First-principles data

* Sc2Sn [P63/mmc]: GGA-PBEsol electronic density of states near the Fermi level (within about 0.2 eV) 1.514 states/eV per atom, isotropic shear modulus μ (Hill approximation) 39.80 GPa, VRH-averaged elastic modulus E 102.1 GPa, elastic stiffness c11 137.3 GPa, elastic stiffness c12 80.32 GPa, elastic stiffness c13 29.25 GPa
* BaMgHg2Al2 [No. 164]: r²SCAN-L electronic density of states near the Fermi level (within about 0.2 eV) 0.437 states/eV per atom
* LaTiNiAs2 [No. 119]: r²SCAN-L electronic density of states near the Fermi level (within about 0.2 eV) 0.984 states/eV per atom
* Ba2Sr3Pd [No. 71], (001)-plane biaxial strain: -0.8%: MS0 electronic density of states near the Fermi level (within about 0.2 eV) 0.899 states/eV per atom, energy relative to the unstrained structure 0.793 meV atom⁻¹, half-trace of the in-plane stress tensor (compression negative) -0.252 GPa
* Sc2AuAl3 [Pmm2]: GAM electronic density of states near the Fermi level (within about 0.2 eV) 0.581 states/eV per atom
* ordered Ge0.25Sn0.625Si0.125 [No. 35], (001) biaxial strain, ε∥ = +3%, ε⊥ = 0: MS2 electronic density of states near the Fermi level (within about 0.2 eV) 0.102 states/eV per atom
* Ta2CoRu5 [No. 139]: HSE electronic density of states near the Fermi level (within about 0.2 eV) 0.847 states/eV per atom
* Zr6WPt [No. 139], -1.6% uniaxial deformation along [110]: HSE electronic density of states near the Fermi level (within about 0.2 eV) 0.803 states/eV per atom, energy relative to the unstrained structure 2.766 meV atom⁻¹, applied uniaxial stress (σ > 0 for tension) -2.818 GPa
* Ti4PtLi [No. 123], (110)-plane biaxial strain: -2.4%: HSE electronic density of states near the Fermi level (within about 0.2 eV) 0.397 states/eV per atom
* CaAu2Si2 [No. 139], constrained to the CaAu2Ge2 lattice: r²SCAN+rVV10 electronic density of states near the Fermi level (within about 0.2 eV) 0.277 states/eV per atom
* Hf4Al2CN [No. 164]: MS-PBEl electronic density of states near the Fermi level (within about 0.2 eV) 0.354 states/eV per atom
* CaZnAgGa [No. 216]: PBEsol+SOC electronic density of states near the Fermi level (within about 0.2 eV) 0.413 states/eV per atom, mean Fermi speed 7.601 10⁵ m/s
* Nb2Pd [No. 140], (001) biaxial strain, ε∥ = -2.4%, ε⊥ = 0: optB86b-vdW electronic density of states near the Fermi level (within about 0.2 eV) 1.101 states/eV per atom, energy relative to the unstrained structure 31.41 meV atom⁻¹, half-trace of the in-plane stress tensor (compression negative) -12.35 GPa
* SrAuZnGa [No. 160]: GGA-PBEsol electronic density of states near the Fermi level (within about 0.2 eV) 0.605 states/eV per atom, mean Fermi speed 4.887 10⁵ m/s, isotropic shear modulus μ (Hill approximation) 23.19 GPa, VRH-averaged elastic modulus E 60.95 GPa, elastic stiffness c11 115.5 GPa, elastic stiffness c12 57.95 GPa
* La3PS2 [Immm], on the lattice of Y3PS2: r²SCAN electronic density of states near the Fermi level (within about 0.2 eV) 0.347 states/eV per atom
* Hf4CoSi [No. 97]: BLYP electronic density of states near the Fermi level (within about 0.2 eV) 1.089 states/eV per atom
* Li2PdAl [No. 216], constrained to the Li2PdIn lattice: GGA-PBEsol electronic density of states near the Fermi level (within about 0.2 eV) 0.405 states/eV per atom, mean Fermi speed 7.997 10⁵ m/s
* AgCuAl2 [No. 119], constrained to the AgCuZn2 lattice: r²SCAN electronic density of states near the Fermi level (within about 0.2 eV) 0.330 states/eV per atom, mean Fermi speed 9.175 10⁵ m/s, direction-averaged Drude plasma frequency 7.732 eV, intraband plasma frequency ωp (E ∥ ab) 8.063 eV, c-axis Drude plasma frequency 7.025 eV, directionally averaged resistivity–mean free path product 8.765 10⁻¹⁶ Ω m²
* Fe3CoB2 [Fmm2]: optB86b-vdW electronic density of states near the Fermi level (within about 0.2 eV) 0.775 states/eV per atom, spin polarization near the Fermi level -14.88 %, highest spin magnetic moment among all atomic sites 1.954 μB
* Sr2IrGe [No. 160], constrained to the Sr2NiGe lattice: HSE electronic density of states near the Fermi level (within about 0.2 eV) 0.699 states/eV per atom, mean Fermi speed 4.640 10⁵ m/s
* MnAl [No. 123], at 10 GPa: WC electronic density of states near the Fermi level (within about 0.2 eV) 0.973 states/eV per atom, mean Fermi speed 2.897 10⁵ m/s, spin polarization near the Fermi level -82.12 %, highest spin magnetic moment among all atomic sites 1.744 μB; vs experiment: MnAl (τ, P4/mmm) at ambient pressure: ordered moment 1.94 μB (for Mn)
* TaHfWMo [No. 216], constrained to the TaNbWMo lattice: GGA-PBEsol electronic density of states near the Fermi level (within about 0.2 eV) 1.057 states/eV per atom, mean Fermi speed 5.912 10⁵ m/s, direction-averaged Drude plasma frequency 8.600 eV, directionally averaged resistivity–mean free path product 4.810 10⁻¹⁶ Ω m²
* MgAuZn [No. 74]: HSE electronic density of states near the Fermi level (within about 0.2 eV) 0.224 states/eV per atom
* AlSb [No. 194], (0001)-plane biaxial strain: -2%: LDA electronic density of states near the Fermi level (within about 0.2 eV) 0.406 states/eV per atom, mean Fermi speed 7.707 10⁵ m/s, half-trace of the in-plane stress tensor (compression negative) -1.729 GPa
* CrB-type WB, uniaxial [010] strain of +2.4%, laterally clamped: GGA-PBEsol electronic density of states near the Fermi level (within about 0.2 eV) 0.419 states/eV per atom, mean Fermi speed 6.527 10⁵ m/s, energy relative to the unstrained structure 9.247 meV atom⁻¹, applied uniaxial stress (σ > 0 for tension) 11.63 GPa
* Nb4AlSiC2 [No. 187]: vdW-DF3-opt1 electronic density of states near the Fermi level (within about 0.2 eV) 0.348 states/eV per atom
* CsCl-type LaCd [No. 221]: r²SCAN electronic density of states near the Fermi level (within about 0.2 eV) 1.308 states/eV per atom, mean Fermi speed 2.940 10⁵ m/s, direction-averaged Drude plasma frequency 3.893 eV, directionally averaged resistivity–mean free path product 14.29 10⁻¹⁶ Ω m²
* B20 PtAl [P213], +1.2% uniaxial strain along [111]: AM05 electronic density of states near the Fermi level (within about 0.2 eV) 0.203 states/eV per atom, energy relative to the unstrained structure 1.306 meV atom⁻¹, applied uniaxial stress (σ > 0 for tension) 2.481 GPa
* Ga3AlPBi3 [Pmm2], on the lattice of Ga3AlPSb3: r²SCAN+D3(BJ) electronic density of states near the Fermi level (within about 0.2 eV) 0.024 states/eV per atom
* zincblende NiN: BEEF-vdW electronic density of states near the Fermi level (within about 0.2 eV) 0.955 states/eV per atom, mean Fermi speed 4.655 10⁵ m/s
* CGeSi8 [R3m]: GFN1-xTB (tight binding) electronic density of states near the Fermi level (within about 0.2 eV) 0.049 states/eV per atom
* Nb2Mn3Si [R-3m]: r²SCAN electronic density of states near the Fermi level (within about 0.2 eV) 0.799 states/eV per atom, spin polarization near the Fermi level -2.18 %, highest spin magnetic moment among all atomic sites 1.946 μB